Simulation summary

Compound, Space group, Method, Crystallographic density Dx [g cm⁻³], Decomposition energy (negative if stable) [meV per atom], Cohesive energy (E_coh) [eV per atom]
trigonal Ca2Gd2O5, P-3, r²SCAN, 5.84, 85, 6.35